DFT results

According to QSGW, PbSe (space group Cmcm) has an Eg^dir (QSGW) of 1.69 eV. When PbSe (rocksalt, Fm-3m) is measured, the smallest direct gap is 0.29 eV (300 K).

At the QSGW level, CuAu-I AlGaAs2 shows an Eg^dir (QSGW) of 2.43 eV.

According to QSGW, ZnNa2GeO4 (space group Pc) has an Eg^dir (QSGW) of 7.48 eV.

At the QSGW level, La2CaSe4 (space group I-42d) shows an Eg^dir (QSGW) of 3.32 eV.

At the QSGW level, In3AgAs2Se2 (space group P-4m2) shows an Eg^dir (QSGW) of 0.78 eV.

At the QSGW level, GaZnAgTe3 (space group Cm) shows an Eg^dir (QSGW) of 1.44 eV.

At the QSGW level, TiS2 (space group R-3m) shows an Eg^dir (QSGW) of 1.05 eV.

At the QSGW level, Zn2GeS4 (space group I-42m) shows an Eg^dir (QSGW) of 4.54 eV.